First-principles data

When tin incorporated on the molybdenum sublattice (SnMo) in WMoN2 (Pmm2, #25) (substitution level 1/8) is calculated with PBEsol, the substitution energy E_sub is 3.35 eV. When sulfur incorporated on the nitrogen sublattice (SN) in layered hexagonal aluminium nitride (substitution level 1/24) is calculated with vdW-DF2 (remark: doubtful: it includes the strain energy of another functional's geometry), the substitution energy E_sub is 5.93 eV. We ran PBEsol on barium incorporated on the potassium sublattice (BaK) (site 1 of 2) in KAuC2N2 (R-3, #148) (substitution level 1/6) (remark: doubtful: it includes the strain energy of another functional's geometry) and found that its substitution energy E_sub is -0.73 eV. When arsenic incorporated on the selenium sublattice (AsSe) in InGa3SeS3 (P3m1, #156) (substitution level 1/4) is calculated with SevenNet-l3i5+D3(BJ) (machine-learned potential), the substitution energy E_sub is 1.43 eV. We ran r²SCAN+rVV10 on bismuth incorporated on the tellurium sublattice (BiTe) (site 1 of 6) in W2SeTe3 (Pm, #6) (substitution level 1/12) (remark: doubtful: it includes the strain energy of another functional's geometry) and found that its substitution energy E_sub is 1.11 eV. When phosphorus incorporated on the tellurium sublattice (PTe) in WMoSe3Te (P3m1, #156) (substitution level 1/4) is calculated with rev-vdW-DF2, the substitution energy E_sub is 0.14 eV. We ran PBE+D3(BJ) on indium incorporated on the germanium sublattice (InGe) (4-fold site) in Ge3Si3N8 (Imm2, #44) (substitution level 1/6) (remark: doubtful: it includes the strain energy of another functional's geometry) and found that its substitution energy E_sub is 2.79 eV. When Ga substituting for Zn in Cd2ZnS3 (P3m1) (1 in 4) is calculated with LDA, the substitution energy E_sub is 1.04 eV. We ran r2SCAN on tin incorporated on the antimony sublattice (SnSb) (site 1 of 2) in GeBi2Sb2Te7 (P3m1, #156) (substitution level 1/6) (remark: doubtful: it includes the strain energy of another functional's geometry) and found that its substitution energy E_sub is -0.11 eV. We ran MACE-MPA-0 (machine-learned potential) on zinc incorporated on the magnesium sublattice (ZnMg) (8-fold site) in Li4Mg3Cd (R-3m, #166) (substitution level 1/12) and found that its substitution energy E_sub is -0.15 eV. We ran optB88-vdW on Ti substituting for W (next to 2 Ge and 8 Si) in W2MoGe2Si4 (Fmm2) (1 in 6) (remark: doubtful: it includes the strain energy of another functional's geometry) and found that its substitution energy E_sub is -0.76 eV. We ran PBEsol on Nb substituting for W in tetragonal WSi2 (I4/mmm) (under -0.5% of biaxial strain in the (001) plane, 1 in 9) and found that its substitution energy E_sub is -0.44 eV. We ran PBEsol on copper incorporated on the iron sublattice (CuFe) in FeCoB (Fmmm, #69) (substitution level 1/12) and found that its substitution energy E_sub is 0.95 eV. We ran PBE+D3(BJ) on aluminum incorporated on the zirconium sublattice (AlZr) in HfZrS4 (P-3m1, #164) (substitution level 1/4) and found that its substitution energy E_sub is 3.15 eV. When tungsten incorporated on the molybdenum sublattice (WMo) in TaMoS4 (P-6m2, #187) (substitution level 1/4) is calculated with PET-OMat-S (machine-learned potential) (remark: doubtful: it includes the strain energy of another functional's geometry), the substitution energy E_sub is 0.19 eV. We ran vdW-DF-cx on zirconium incorporated on the titanium sublattice (ZrTi) in TiSiC2 (P63mc, #186) (substitution level 1/8) (remark: doubtful: it includes the strain energy of another functional's geometry) and found that its substitution energy E_sub is 0.53 eV.